Simulation summary

Pb2CoI6 (C2/m) | MS0 | reciprocal of the direction-averaged inverse hole effective mass: 0.580 m_e | maximum local spin moment: 2.586 μ_B
BeBa3N2O (P4/mmm) | HSE06 (remark: doubtful) | reciprocal of the direction-averaged inverse hole effective mass: 0.858 m_e
InAl3O6 (Cm) | SOGGA | reciprocal of the direction-averaged inverse hole effective mass: 2.734 m_e
AgRb2F3 (Immm) | r2SCAN+SOC (remark: doubtful) | reciprocal of the direction-averaged inverse hole effective mass: 5.532 m_e
CsBrF2 (R-3m) | LDA | reciprocal of the direction-averaged inverse hole effective mass: 2.392 m_e
NaAgSe (Cmme) | r²SCAN (remark: doubtful: it relaxed to a cell whose proportions differ from the given one's by over 8%) | reciprocal of the direction-averaged inverse hole effective mass: 1.105 m_e
Sn2Mg2PAs3 (C2) | optB86b-vdW | reciprocal of the direction-averaged inverse hole effective mass: 0.154 m_e
K2Cd2F4BrCl (I4mm) | r2SCAN+D4 (remark: doubtful) | reciprocal of the direction-averaged inverse hole effective mass: 2.606 m_e
InIrTiCa (F-43m) | PBEsol (remark: doubtful) | reciprocal of the direction-averaged inverse hole effective mass: 1.131 m_e
Ta2BaS6 (P-31m) | LDA | reciprocal of the direction-averaged inverse hole effective mass: 0.515 m_e | elastic stiffness constant C11: 97.31 GPa | elastic stiffness constant C12: 59.61 GPa | elastic stiffness constant C13: 25.84 GPa | elastic stiffness constant C33: 45.52 GPa
SnCs2Sb2 (Ibam) | rev-vdW-DF2 | reciprocal of the direction-averaged inverse hole effective mass: 0.704 m_e
Zn2Hg2BeS5 (R3m) | AM05 | reciprocal of the direction-averaged inverse hole effective mass: 0.343 m_e
Na4Rb2KCsTe4 (I4mm) | PBEsol (remark: doubtful) | reciprocal of the direction-averaged inverse hole effective mass: 0.988 m_e
CdRb2Cs2P2 (R-3m) | optB88-vdW | reciprocal of the direction-averaged inverse hole effective mass: 1.228 m_e
PbMgP2O8 (C2/m) | r2SCAN+rVV10 | reciprocal of the direction-averaged inverse hole effective mass: 2.018 m_e
K2NaLuF6 (I4/m) | PBEsol (remark: doubtful: two programs disagree under PBEsol) | reciprocal of the direction-averaged inverse hole effective mass: 8.203 m_e